Simulation summary

| Formula | Case | Theory | Remark | Energy relative to the ferromagnetic start [meV per Cr atom] |
|---|---|---|---|---|
| NiAs-type chromium monoantimonide | no spin | SCAN | doubtful: it includes the strain energy of another functional's geometry | 995.2 |
| orthorhombic lanthanum chromium oxide | spins alternating (110) planes | PBE+U | doubtful: it includes the strain energy of another functional's geometry | -33.44 |